cleavage of the Sn–O bond in the tin-oxo resist model cluster Sn(OH)₃-OSn(OH)₂CH₃ by aqueous HCl, route starting with metal binding of the new group, in 1 M pre-associated etchant with 3 extra explicit solvent waters | ωB97M-V/SMD//B3LYP-D4 (remark: this method missed its lab check; includes the metal's uptake of water; the metal may hold too few waters; forms with a further bridge, which can be much lower, were left out) | electronic energy of the reactant complex relative to the separated reactants -133.5 kJ/mol | electronic energy of the first transition state relative to the separated reactants (Sn-Cl forms) -118.4 kJ/mol | electronic energy of the intermediate relative to the separated reactants (with the bond whole and a new group other than water on the metal) -170.4 kJ/mol | electronic energy of the second transition state relative to the separated reactants (Sn-O breaks) -136.7 kJ/mol | electronic energy of the product complex relative to the separated reactants -152.4 kJ/mol
aqueous cleavage of the Si-O bond of Si(OH)3-OPO(OH)2 (a cluster model of phosphosilicate glass) by HF with H3O⁺, associative mechanism, 3 additional explicit waters, preformed etchant complex at 1 mol/L | ωB97M-V/SMD//B3LYP-D4 (remark: this method missed its lab check) | electronic energy of the reactant complex relative to the separated reactants -69.4 kJ/mol | electronic energy of the first transition state relative to the separated reactants (Si-F forms and 2 H transfers) -44.5 kJ/mol | electronic energy of the first intermediate relative to the separated reactants (adduct) -85.9 kJ/mol | electronic energy of the second transition state relative to the separated reactants (H transfer) -77.7 kJ/mol | electronic energy of the second intermediate relative to the separated reactants (adduct) -102.0 kJ/mol | electronic energy of the third transition state relative to the separated reactants (Si-O breaks) -85.4 kJ/mol
wet-etch step in which aqueous NH₂O⁻ breaks the Si-O bond of the SiO₂ cluster model SiF₃-OSi(OH)₃, associative attack at 1 molar etchant, with 3 more water molecules included explicitly | ωB97M-V/SMD//B3LYP-D4 (remark: this method missed its lab check) | electronic energy of the reactant complex relative to the separated reactants -110.7 kJ/mol | electronic energy of the first transition state relative to the separated reactants (Si-O forms and H transfer) -109.3 kJ/mol | electronic energy of the first intermediate relative to the separated reactants (adduct) -167.2 kJ/mol | electronic energy of the second transition state relative to the separated reactants (Si-O forms) -139.5 kJ/mol | electronic energy of the second intermediate relative to the separated reactants (adduct) -156.2 kJ/mol | electronic energy of the third transition state relative to the separated reactants (H transfer) -149.9 kJ/mol
the aqueous cleavage of the Si-O bond of Si(OH)3-OZr(OH)3 (a cluster model of a silicate of Zr) by acid hydrolysis with H3O⁺, 3 further explicit waters, etchant at 1 mol/L, associative path | ωB97M-V/SMD//B3LYP-D4 (remark: this method missed its lab check; includes the metal's uptake of water; the metal may hold too few waters; forms with a further bridge, which can be much lower, were left out) | electronic energy of the reactant complex relative to the separated reactants -148.0 kJ/mol | electronic energy of the first transition state relative to the separated reactants (Si-O forms) -81.6 kJ/mol | electronic energy of the first intermediate relative to the separated reactants (adduct) -82.9 kJ/mol | electronic energy of the second transition state relative to the separated reactants (H transfer) -79.5 kJ/mol | electronic energy of the second intermediate relative to the separated reactants (adduct) -100.4 kJ/mol | electronic energy of the third transition state relative to the separated reactants (Si-O breaks) -83.8 kJ/mol
low-k OSG Si-O scission by 2 HF (aqueous, cluster model Si(OSiH₃)₂(CH₃)-OSiH₃), 3 additional explicit water molecules, 1 M preassociated etchant, direct pathway without adduct formation | ωB97M-V/SMD//B3LYP-D4 (remark: this method missed its lab check) | electronic energy of the reactant complex relative to the separated reactants -28.6 kJ/mol | electronic energy of the transition state relative to the separated reactants (Si-F forms, Si-O breaks and 5 H transfers) 9.0 kJ/mol | electronic energy of the product complex relative to the separated reactants -38.8 kJ/mol
bond-breaking attack of aqueous OH⁻ on the Si–Cl bond of a Si(OSiH₃)₃-Cl cluster modeling a residual Cl impurity in SiO₂, with 3 extra water molecules treated explicitly, 1 mol L⁻¹ etchant, direct pathway involving no adduct | ωB97M-V/SMD//B3LYP-D4 (remark: this method missed its lab check) | electronic energy of the reactant complex relative to the separated reactants -29.4 kJ/mol | electronic energy of the transition state relative to the separated reactants (Si-O forms and Si-Cl breaks) -37.6 kJ/mol | electronic energy of the product complex relative to the separated reactants -186.9 kJ/mol
aqueous cleavage of the Si-O bond of Si(OH)2(O⁻)-OSiH3 (a cluster model of SiO2 in an alkali) by F⁻, associative attack at 1 molar etchant, with 3 more water molecules included explicitly | ωB97M-V/SMD//B3LYP-D4 (remark: this method missed its lab check; continuum solvation is poor at so high a charge) | electronic energy of the reactant complex relative to the separated reactants -65.6 kJ/mol | electronic energy of the first transition state relative to the separated reactants (Si-F forms) -11.5 kJ/mol | electronic energy of the intermediate relative to the separated reactants (adduct) -17.9 kJ/mol | electronic energy of the second transition state relative to the separated reactants (Si-O breaks) -2.6 kJ/mol | electronic energy of the product complex relative to the separated reactants -51.1 kJ/mol
the aqueous cleavage of the Ti-O bond of TiF3-OTi(OH)3 (a cluster model of TiO2) by H3PO4, 3 further explicit waters, etchant at 1 mol/L, a path on which the metal first binds the new group | ωB97M-V/SMD//B3LYP-D4 (remark: this method missed its lab check; includes the metal's uptake of water; the metal may hold too few waters; forms with a further bridge, which can be much lower, were left out) | electronic energy of the reactant complex relative to the separated reactants -89.2 kJ/mol | electronic energy of the first transition state relative to the separated reactants (Ti-O forms and H transfer) -78.1 kJ/mol | electronic energy of the first intermediate relative to the separated reactants (with the bond whole and a new group other than water on the metal) -111.5 kJ/mol | electronic energy of the second transition state relative to the separated reactants (H transfer) -94.6 kJ/mol | electronic energy of the second intermediate relative to the separated reactants (with the bond whole and a new group other than water on the metal) -109.8 kJ/mol | electronic energy of the third transition state relative to the separated reactants (Ti-O breaks) -69.2 kJ/mol
oxidation of the Si-Si linkage in Si(SiH₃)₂(OH)-SiH₃ (a molecular model of silicon) in aqueous media with H₂O₂ as the oxidant, with 3 extra water molecules treated explicitly, 1 mol L⁻¹ etchant, oxidation via a multistep mechanism | ωB97M-V/SMD//B3LYP-D4 (remark: this method missed its lab check) | electronic energy of the reactant complex relative to the separated reactants -37.6 kJ/mol | electronic energy of the first transition state relative to the separated reactants (Si-O forms and H transfer) 23.9 kJ/mol | electronic energy of the intermediate relative to the separated reactants (adduct) 22.6 kJ/mol | electronic energy of the second transition state relative to the separated reactants (Si-O forms, Si-Si breaks, O-O breaks and 3 H transfers) 43.2 kJ/mol | electronic energy of the product complex relative to the separated reactants -559.6 kJ/mol
aqueous-phase reaction of OH⁻ with GeH(OH)₂-GeH₃ (Ge cluster model) that breaks the Ge-Ge bond, associative attack at 1 molar etchant, with 3 more water molecules included explicitly | ωB97M-V/SMD//B3LYP-D4 (remark: this method missed its lab check) | electronic energy of the reactant complex relative to the separated reactants -51.6 kJ/mol | electronic energy of the first transition state relative to the separated reactants (Ge-O forms) -29.4 kJ/mol | electronic energy of the first intermediate relative to the separated reactants (adduct) -51.3 kJ/mol | electronic energy of the second transition state relative to the separated reactants (Ge-Ge breaks) -6.5 kJ/mol | electronic energy of the second intermediate relative to the separated reactants (with the bond broken and a new group on the center) -22.5 kJ/mol | electronic energy of the third transition state relative to the separated reactants (H transfer) 14.0 kJ/mol
aqueous cleavage of the In-N bond of [In(OH)3-NH2]⁻ (a cluster model of InN in an alkali) by acid hydrolysis with H3O⁺, 3 additional explicit water molecules, 1 M etchant, hydrolysis | ωB97M-V/SMD//B3LYP-D4 (remark: this method missed its lab check; includes the metal's uptake of water; the metal may hold too few waters) | electronic energy of the reactant complex relative to the separated reactants -203.3 kJ/mol | electronic energy of the transition state relative to the separated reactants (In-N breaks) -150.1 kJ/mol | electronic energy of the product complex relative to the separated reactants -177.9 kJ/mol
Al-O bond breaking by H₃PO₄(aq) in Al₂O₃ modeled as an Al(OH)₂(H₂O)-OAl(OH)₂(H₂O) cluster, pathway with the entering group first bound to the metal, at 1 M etchant with 3 more explicit waters | ωB97M-V/SMD//B3LYP-D4 (remark: this method missed its lab check; includes the metal's uptake of water; the metal may hold too few waters; forms with a further bridge, which can be much lower, were left out) | electronic energy of the reactant complex relative to the separated reactants -107.9 kJ/mol | electronic energy of the first transition state relative to the separated reactants (Al-O forms) -73.3 kJ/mol | electronic energy of the intermediate relative to the separated reactants (with the bond whole and a new group other than water on the metal) -149.3 kJ/mol | electronic energy of the second transition state relative to the separated reactants (Al-O breaks) -92.2 kJ/mol | electronic energy of the product complex relative to the separated reactants -110.9 kJ/mol
Si–H oxidation reaction between SiHF₂-H and CH3C(O)OOH in water, with 3 extra water molecules treated explicitly, 1 mol L⁻¹ etchant, oxidation via a multistep mechanism | ωB97M-V/SMD//B3LYP-D4 (remark: this method missed its lab check) | electronic energy of the reactant complex relative to the separated reactants -19.9 kJ/mol | electronic energy of the first transition state relative to the separated reactants (Si-O forms and H transfer) -16.6 kJ/mol | electronic energy of the intermediate relative to the separated reactants (adduct) -29.1 kJ/mol | electronic energy of the second transition state relative to the separated reactants (H-O forms, Si-H breaks, O-O breaks and H transfer) 25.9 kJ/mol | electronic energy of the product complex relative to the separated reactants -499.2 kJ/mol
Si–N bond cleavage in Si(NHSiH₃)F₂-NHSiH₃ (silicon nitride cluster model) via acid hydrolysis with aqueous H₃O⁺, associative attack at 1 molar etchant, with 3 more water molecules included explicitly | ωB97M-V/SMD//B3LYP-D4 (remark: this method missed its lab check) | electronic energy of the reactant complex relative to the separated reactants -23.5 kJ/mol | electronic energy of the first transition state relative to the separated reactants (Si-O forms) -2.3 kJ/mol | electronic energy of the first intermediate relative to the separated reactants (adduct) -47.4 kJ/mol | electronic energy of the second transition state relative to the separated reactants (H transfer) -44.7 kJ/mol | electronic energy of the second intermediate relative to the separated reactants (adduct) -57.2 kJ/mol | electronic energy of the third transition state relative to the separated reactants (Si-N breaks) -28.4 kJ/mol
aqueous cleavage of the Si-O bond of Si(OH)-O at a corner of the cage Si4O6, whose other corners bear H (a cluster model of SiO2) by OH⁻, associative attack at 1 molar etchant, with 3 more water molecules included explicitly | ωB97M-V/SMD//B3LYP-D4 (remark: this method missed its lab check) | electronic energy of the reactant complex relative to the separated reactants -109.1 kJ/mol | electronic energy of the first transition state relative to the separated reactants (Si-O forms and 2 H transfers) -42.4 kJ/mol | electronic energy of the intermediate relative to the separated reactants (adduct) -109.5 kJ/mol | electronic energy of the second transition state relative to the separated reactants (Si-O breaks) -100.1 kJ/mol | electronic energy of the product complex relative to the separated reactants -161.9 kJ/mol
the aqueous cleavage of the Si-O bond of Si(OH)2-O in the ring Si(OH)2O(SiH2O)2 (a cluster model of strained SiO2) by H3PO4, 3 further explicit waters, etchant at 1 mol/L, associative path | ωB97M-V/SMD//B3LYP-D4 (remark: this method missed its lab check) | electronic energy of the reactant complex relative to the separated reactants -51.2 kJ/mol | electronic energy of the first transition state relative to the separated reactants (Si-O forms) -8.1 kJ/mol | electronic energy of the first intermediate relative to the separated reactants (adduct) -24.2 kJ/mol | electronic energy of the second transition state relative to the separated reactants (H transfer) -10.6 kJ/mol | electronic energy of the second intermediate relative to the separated reactants (adduct) -25.6 kJ/mol | electronic energy of the third transition state relative to the separated reactants (Si-O breaks and 2 H transfers) 14.7 kJ/mol
ring-opening reaction between aqueous HF₂⁻ and the strained-SiO₂ model compound SiF₂O(SiH₂O) via Si–O scission at SiF₂-O, associative attack at 1 molar etchant, with 3 more water molecules included explicitly | ωB97M-V/SMD//B3LYP-D4 (remark: this method missed its lab check) | electronic energy of the reactant complex relative to the separated reactants -24.4 kJ/mol | electronic energy of the first intermediate relative to the separated reactants (adduct) -87.4 kJ/mol | electronic energy of the second transition state relative to the separated reactants (2 H transfers) -82.9 kJ/mol | electronic energy of the second intermediate relative to the separated reactants (adduct) -108.9 kJ/mol | electronic energy of the third transition state relative to the separated reactants (Si-F forms, Si-O breaks and 4 H transfers) -75.3 kJ/mol | electronic energy of the product complex relative to the separated reactants -215.9 kJ/mol
wet-etch step in which aqueous HF₂⁻ breaks the Ti-O bond of the TiO₂ cluster model TiF₃-OTi(OH)₃, pathway with the entering group first bound to the metal, at 1 M etchant with 3 more explicit waters | ωB97M-V/SMD//B3LYP-D4 (remark: this method missed its lab check; includes the metal's uptake of water; the metal may hold too few waters; forms with a further bridge, which can be much lower, were left out) | electronic energy of the reactant complex relative to the separated reactants -106.7 kJ/mol | electronic energy of the first transition state relative to the separated reactants (Ti-F forms and H transfer) -78.2 kJ/mol | electronic energy of the first intermediate relative to the separated reactants (with the bond whole and a new group other than water on the metal) -121.0 kJ/mol | electronic energy of the second transition state relative to the separated reactants (Ti-F forms and H transfer) -108.4 kJ/mol | electronic energy of the second intermediate relative to the separated reactants (with the bond whole and a new group other than water on the metal) -149.2 kJ/mol | electronic energy of the third transition state relative to the separated reactants (H transfer) -131.3 kJ/mol
H₃O⁺-assisted B–O bond scission by aqueous HF in the BF₂–OSi(OH)₃ cluster model of borosilicate glass, associative mechanism, 3 additional explicit waters, preformed etchant complex at 1 mol/L | ωB97M-V/SMD//B3LYP-D4 (remark: this method missed its lab check) | electronic energy of the reactant complex relative to the separated reactants -46.2 kJ/mol | electronic energy of the first transition state relative to the separated reactants (B-F forms and H transfer) -46.9 kJ/mol | electronic energy of the first intermediate relative to the separated reactants (adduct) -108.4 kJ/mol | electronic energy of the second transition state relative to the separated reactants (H transfer) -90.3 kJ/mol | electronic energy of the second intermediate relative to the separated reactants (adduct) -102.5 kJ/mol | electronic energy of the product complex relative to the separated reactants -106.8 kJ/mol
the aqueous cleavage of the Ge-Si bond of GeH2(SiH3)-SiH3 (a cluster model of SiGe) by acid hydrolysis with H3O⁺, 3 further explicit waters, etchant at 1 mol/L, direct path with no adduct | ωB97M-V/SMD//B3LYP-D4 (remark: this method missed its lab check) | electronic energy of the reactant complex relative to the separated reactants -21.0 kJ/mol | electronic energy of the transition state relative to the separated reactants (Ge-O forms, Ge-Si breaks and 2 H transfers) 152.9 kJ/mol | electronic energy of the product complex relative to the separated reactants -17.6 kJ/mol
H₂O₂-mediated oxidation of the SiGe model compound GeH₂(SiH₃)–H at the Ge–H bond in water, oxidation in a single elementary step, 1 molar etchant, 3 more waters included explicitly | ωB97M-V/SMD//B3LYP-D4 (remark: this method missed its lab check) | electronic energy of the reactant complex relative to the separated reactants -16.9 kJ/mol | electronic energy of the product complex relative to the separated reactants -389.3 kJ/mol
hydrolysis of the Ge-Ge bond in Ge(GeH₃)(OH)₂-GeH₃ (a cluster model of germanium) in aqueous solution, associative mechanism, in pure water, 3 extra water molecules treated explicitly | ωB97M-V/SMD//B3LYP-D4 (remark: this method missed its lab check) | electronic energy of the reactant complex relative to the separated reactants -41.5 kJ/mol | electronic energy of the first transition state relative to the separated reactants (Ge-O forms and H transfer) 47.8 kJ/mol | electronic energy of the first intermediate relative to the separated reactants (adduct) 46.4 kJ/mol | electronic energy of the second transition state relative to the separated reactants (Ge-Ge breaks) 85.1 kJ/mol | electronic energy of the second intermediate relative to the separated reactants (with the bond broken and a new group on the center) 82.8 kJ/mol | electronic energy of the third transition state relative to the separated reactants (2 H transfers) 95.6 kJ/mol
aqueous-phase H₃PO₄ attack cleaving the Ge–N linkage of the Ge(OH)₃-NHGe(OH)₃ cluster representing an oxidized germanium nitride surface, associative attack at 1 molar etchant, with 3 more water molecules included explicitly | ωB97M-V/SMD//B3LYP-D4 (remark: this method missed its lab check) | electronic energy of the reactant complex relative to the separated reactants -74.3 kJ/mol | electronic energy of the first transition state relative to the separated reactants (Ge-O forms) -71.9 kJ/mol | electronic energy of the intermediate relative to the separated reactants (adduct) -95.6 kJ/mol | electronic energy of the second transition state relative to the separated reactants (Ge-N breaks) -73.1 kJ/mol | electronic energy of the product complex relative to the separated reactants -108.1 kJ/mol
the aqueous cleavage of the In-O bond of [In(OH)3-OSi(OH)3]⁻ (a cluster model of a silicate of In) by HF, 3 further explicit waters, etchant at 1 mol/L, a path on which the metal first binds the new group | ωB97M-V/SMD//B3LYP-D4 (remark: this method missed its lab check; includes the metal's uptake of water; the metal may hold too few waters; forms with a further bridge, which can be much lower, were left out) | electronic energy of the reactant complex relative to the separated reactants -108.1 kJ/mol | electronic energy of the first transition state relative to the separated reactants (In-F forms) -78.3 kJ/mol | electronic energy of the first intermediate relative to the separated reactants (with the bond whole and a new group other than water on the metal) -119.5 kJ/mol | electronic energy of the second transition state relative to the separated reactants (2 H transfers) -67.7 kJ/mol | electronic energy of the second intermediate relative to the separated reactants (with the bond whole and a new group other than water on the metal) -91.5 kJ/mol | electronic energy of the third transition state relative to the separated reactants (In-O breaks) -78.9 kJ/mol